DFT results

With r2SCAN+rVV10, we obtain for melt-quenched amorphous Hf₀.₅₉Al₀.₂₄Sc₀.₁₇O₁.₇₉ (remark: a learned potential made the glass) a density ρ of 7.454 g/cm3, a Young's modulus of elasticity of 152 GPa, an avg. CN of cations of 6.03, a mean nearest-neighbour bond distance of 2.059 angstrom and a formation energy relative to the pure elements of -3.63 eV atom⁻¹.

With r2SCAN with HSE06's shift, we obtain for melt-quenched amorphous aluminum lanthanum oxynitride (La/(Al+La) = 0.27, N/(N+O) = 0.47) (remark: a learned potential made the glass) a calculated Tauc optical gap of 3.98 eV and a refractive index at 633 nm of 2.045.

With r2SCAN+rVV10, we obtain for melt-quenched amorphous Si-B-N (23 at.% B and 6 at.% N, balance Si, density 2.301 g/cm³) (remark: a learned potential made the glass) a Young's modulus of elasticity of 123 GPa, a mean number of nearest neighbours of 4.10, a mean nearest-neighbour bond distance of 2.162 angstrom, a formation energy relative to the pure elements of 0.219 eV atom⁻¹ and a pressure of -2.2 GPa.

With r²SCAN, we obtain for melt-quenched amorphous Co₀.₅₅B₀.₂₉P₀.₁₆ (remark: a learned potential made the glass) a density ρ of 7.200 g/cm3, a mean number of nearest neighbours of 10.6, a mean nearest-neighbour bond distance of 2.300 angstrom and a formation energy relative to the pure elements of -0.113 eV atom⁻¹.

With r²SCAN, we obtain for amorphous W64Mo36 (remark: a learned potential made the glass) a density ρ of 15.45 g/cm3, a mean number of nearest neighbours of 12.9, a mean nearest-neighbour bond distance of 2.889 angstrom and a formation energy relative to the pure elements of 0.407 eV atom⁻¹.

With r2SCAN with HSE06's shift, we obtain for amorphous Ge30S70 (remark: a learned potential made the glass) a refractive index at 1550 nm of 2.008.

With HSE, we obtain for melt-quenched amorphous Se₀.₆₈₉As₀.₁₈S₀.₁₃₁ (remark: a learned potential made the glass) a calculated electronic band gap ignoring tail states of 2.20 eV.

With r2SCAN+rVV10, we obtain for melt-quenched amorphous Ti₀.₅₄Si₀.₄₆Ox (remark: a learned potential made the glass) a density ρ of 2.946 g/cm3, a Young's modulus of elasticity of 72.9 GPa, an avg. CN of cations of 4.63, a mean nearest-neighbour bond distance of 1.779 angstrom and a formation energy relative to the pure elements of -3.11 eV atom⁻¹.

Calculations on melt-quenched amorphous Hf₀.₇₃Nb₀.₁₈Al₀.₀₉O₂.₀₄ with r2SCAN+rVV10 (remark: a learned potential made the glass) yield a density ρ of 8.160 g/cm3, a Young's modulus of elasticity of 138 GPa, an avg. CN of cations of 6.24, a mean nearest-neighbour bond distance of 2.068 angstrom and a formation energy relative to the pure elements of -3.51 eV atom⁻¹.

Calculations on melt-quenched amorphous Y₀.₄₃Zr₀.₄₃Hf₀.₁₄O₁.₇₈ with r²SCAN (remark: a learned potential made the glass) yield a DC dielectric constant of 21.8.

Calculations on amorphous Ge25As15Te60 with r2SCAN with HSE06's shift (remark: a learned potential made the glass) yield a refractive index at 1550 nm of 4.204.

Calculations on melt-quenched amorphous Al₀.₇₅La₀.₂₅Ox with r2SCAN+rVV10 (remark: a learned potential made the glass) yield a density ρ of 4.178 g/cm3, a Young's modulus of elasticity of 113 GPa, an avg. CN of cations of 5.10, a mean nearest-neighbour bond distance of 2.049 angstrom and a formation energy relative to the pure elements of -3.38 eV atom⁻¹.

With r²SCAN, we obtain for amorphous Al78Hf14Y8 oxide (remark: a learned potential made the glass) a DC dielectric constant of 11.3.

With r2SCAN+rVV10, we obtain for melt-quenched amorphous Ge₀.₅₁Nb₀.₃Si₀.₁₉O₂.₁₅ (remark: a learned potential made the glass) a density ρ of 3.568 g/cm3, a Young's modulus of elasticity of 56.8 GPa, an avg. CN of cations of 4.44, a mean nearest-neighbour bond distance of 1.794 angstrom and a formation energy relative to the pure elements of -2.31 eV atom⁻¹.

Calculations on melt-quenched amorphous Si₀.₈₆Al₀.₁₄O₁.₉₃ with r²SCAN (remark: a learned potential made the glass) yield a DC dielectric constant of 4.11.

Calculations on melt-quenched amorphous silicon boron calcium oxynitride (B/(Si+B+Ca) = 0.14, Ca/(Si+B+Ca) = 0.05, N/(N+O) = 0.25) with r²SCAN (remark: a learned potential made the glass) yield a DC dielectric constant of 5.08.

With r²SCAN, we obtain for amorphous Co62P25B13 (remark: a learned potential made the glass) a density ρ of 7.317 g/cm3, a mean number of nearest neighbours of 10.7, a mean nearest-neighbour bond distance of 2.380 angstrom and a formation energy relative to the pure elements of -0.177 eV atom⁻¹.

With r2SCAN+rVV10, we obtain for melt-quenched amorphous Se₀.₆₆Ge₀.₃₄ (remark: a learned potential made the glass) a density ρ of 4.195 g/cm3, a Young's modulus of elasticity of 16.2 GPa, a mean number of nearest neighbours of 2.67, a mean nearest-neighbour bond distance of 2.380 angstrom and a formation energy relative to the pure elements of -0.193 eV atom⁻¹.

With r²SCAN, we obtain for melt-quenched amorphous silicon lanthanum oxynitride (La/(Si+La) = 0.08, N/(N+O) = 0.65) (remark: a learned potential made the glass) a DC dielectric constant of 8.85.

With r2SCAN with HSE06's shift, we obtain for amorphous Ge21P15Te35Se29 (remark: a learned potential made the glass) a refractive index at 1550 nm of 3.577.

With r2SCAN with HSE06's shift, we obtain for melt-quenched amorphous Ge₀.₄₂Se₀.₃₄Sb₀.₂₄ (remark: a learned potential made the glass; this method failed a lab check: Tauc gap, between like materials) a calculated Tauc optical gap of 0.575 eV.

Calculations on melt-quenched amorphous In₀.₅Si₀.₂₉Ga₀.₂₁O₁.₆₅ with r²SCAN (remark: a learned potential made the glass) yield a DC dielectric constant of 10.4.

Calculations on amorphous Al65Zr27Hf8 oxynitride with 50% N with r2SCAN with HSE06's shift (remark: a learned potential made the glass) yield a calculated Tauc optical gap of 3.75 eV and a refractive index at 633 nm of 2.171.

Calculations on melt-quenched amorphous Zn₀.₅₂Sn₀.₂₉Ga₀.₁₉O₁.₃₉ with r2SCAN+rVV10 (remark: a learned potential made the glass) yield a density ρ of 5.873 g/cm3, a Young's modulus of elasticity of 112 GPa, an avg. CN of cations of 4.76, a mean nearest-neighbour bond distance of 1.996 angstrom and a formation energy relative to the pure elements of -1.72 eV atom⁻¹.